Computed values

Formula  Space group  System  Method  Vacuum work function [eV]
Al5Os8Re2Ta5  P4/mmm  (115) face  r²SCAN  4.92
ReTa2Si  P42/n  (100) face  r²SCAN  4.57